DFT results

## Mg$_{2}$SiO$_{4}$ (space group Cmc2$_{1}$), +2.4% biaxial strain in (001), no Poisson relaxation
GGA-PBEsol results
energy relative to the unstrained cell: 12.04 meV/atom
mean in-plane stress, positive in tension: 8.411 GPa

## ZrAuAl (space group F-43m)
r²SCAN results
calculated smallest direct gap: 0.737 eV